First-principles data

Within HSE06 hybrid DFT, Ge on Hf's site in HfZrO4 (Pc) (polar orthorhombic phase, Hf and Zr in alternate (001) planes, charge +1, spin 1/2, about C1 symmetry, nucleus: Ge with 6 O at 1.89 to 1.98 Å, part of the defect, 1.89 Å from the atom with the most spin) is found to have a germanium-73 quadrupole coupling constant (QCC) of -15.9 MHz, a nuclear quadrupole coupling asymmetry η of 0.31, a ∫(ρ↑ − ρ↓) dV over the atom's Voronoi cell of -0.013 electrons, a s-projected spin magnetization within the atom's PAW sphere of -0.005 electrons, a N_p↑ − N_p↓ in the atom's PAW sphere of -0.010 electrons and a d-orbital spin population in the atom's PAW sphere of -0.001 electrons.
V_{Ge} in alpha-quartz germanium(IV) oxide (P3121) (charge -1, spin 1/2, about C1 symmetry, nucleus: Ge with 4 O at 1.74 to 1.77 Å, 1.77 Å from the atom with the most spin) was studied in PBEsol on HSE06 geometries (remark: this charge is never the stable one; another electronic state than HSE06's), where its germanium-73 quadrupole coupling constant (QCC) equals 12.9 MHz and its ∫(ρ↑ − ρ↓) dV over the atom's Voronoi cell equals -0.005 electrons.
Within PBEsol on HSE06 geometries, Ge_{N} in gallium mononitride (GaN) (charge 0, spin 1/2, about C1 symmetry, nucleus: Ge with 4 Ga at 2.24 to 2.33 Å, part of the defect and with the most spin) is found to have a germanium-73 quadrupole coupling constant (QCC) of -109 MHz and a ∫(ρ↑ − ρ↓) dV over the atom's Voronoi cell of 0.351 electrons.
Ge_{Si}–V_{Si} in beta-trisilicon tetranitride (P63/m) (charge -1, spin 1/2, about C1 symmetry, nucleus: Ge with 4 N at 1.80 to 1.87 Å, part of the defect, 3.73 Å from the atom with the most spin) was studied in r²SCAN on HSE06 geometries, where its germanium-73 quadrupole coupling constant (QCC) equals -41.2 MHz and its ∫(ρ↑ − ρ↓) dV over the atom's Voronoi cell equals 0.000 electrons.
Within DD-PBE0 on HSE06 geometries, Ge on Si's site next to N on O's site in α-quartz SiO2 (P3221) (charge +1, spin 1, about C1 symmetry, nucleus: Ge with 3 O at 1.70 to 1.71 Å and 1 N at 1.90 Å, part of the defect, 1.9 Å from the atom with the most spin) is found to have a germanium-73 quadrupole coupling constant (QCC) of -60.2 MHz and a ∫(ρ↑ − ρ↓) dV over the atom's Voronoi cell of -0.006 electrons.
Within DD-PBE0 on HSE06 geometries, Ge_{Ti} in anatase (titanium(IV) oxide) (charge +1, spin 1/2, about Cs symmetry, nucleus: Ge with 6 O at 1.83 to 1.97 Å, part of the defect, 1.97 Å from the atom with the most spin) is found to have a germanium-73 quadrupole coupling constant (QCC) of 13.8 MHz and a ∫(ρ↑ − ρ↓) dV over the atom's Voronoi cell of -0.008 electrons.